DFT results

1. Cu6Al5 [C2/c]: PET-OMAD-S (machine-learned potential) frequency of the lowest Γ-point optical mode (negative values denote imaginary frequencies) 54.13 cm^-1
2. TaGe₃ [Pm3̄n]: GGA-PBE mean density of states in a window of roughly ±0.2 eV centred on E_F 0.997 states/eV per atom
3. ZrHfInC [P6̄m2], fixed ZrTiInC cell: rev-vdW-DF2 mean density of states in a window of roughly ±0.2 eV centred on E_F 0.272 states/eV per atom
4. Pb2SnGe [P-4m2], -1% uniaxial strain along [110]: LAK cell volume per atom 38.3 A^3/atom
5. Ca₃Ga [Fm3̄m]: GGA-PBEsol cell volume per atom 29.1 A^3/atom
6. Mn₂TeSe [R3̄m], sheared by +4.5% between the [112̄0] and [0001] axes: GGA-PBEsol ⟨d_NN⟩ 2.631 Å, minimum distance from Se to its nearest neighbors 2.580 Å, maximum first-shell Se–neighbour separation r_max 2.680 Å
7. V2Mn9FeO16 [C2/m]: PBE+U largest atomic spin magnetic moment 4.590 μB
8. PtCo₃Sn₂Si₂ [Pm]: r²SCAN ρ_calc 9.187 g/cm3, ⟨d_NN⟩ 2.333 Å, lattice parameter along the a axis 5.478 Å, b lattice parameter 3.485 Å, c 6.304 Å, interaxial angle β in the conventional cell 92.06 degrees
9. Lu₅Ni₂Cd₄ [Pbam]: GGA-PBE total magnetic moment per atom 0.00 Bohr magnetons per atom
10. PbTiTe₃ [Amm2]: MACE-MPA-0 (machine-learned potential) (remark: doubtful: it relaxed to a cell whose proportions differ from the given one's by over 8%) cell volume per atom 35.3 A^3/atom
11. hafnium orthosilicate (HfSiO₄) [Cmmm]: GGA-PBEsol K_0 259 GPa
12. Ga2PSb [P3m1], at 3 GPa: DFT-LDA cell volume per atom 22.6 A^3/atom